Simulation summary

The point defect N_i in TaW7 [#123] was studied in r²SCAN, where its binding energy (BE) of one additional N atom equals -0.21 eV, its excess volume of the cell with one added N atom over the pristine cell equals 9.1 Å³ and its change in total cell magnetisation on addition of one nitrogen atom equals 0.00 μ_B.

ScHfTaO6 [P321] was studied in r²SCAN, where its G-modulus equals 101 GPa and its modulus of elasticity equals 262 GPa.

The (20-1) surface of NbS3-HP [P21/m] was studied in r2SCAN+D4, where its specific surface energy equals 0.28 J/m².

Within r2SCAN+rVV10, Pb27Sn8ReTe36 [#38] (remark: the magnetic order is undecided) is found to have a total magnetic moment per atom of 0.07 μB/atom.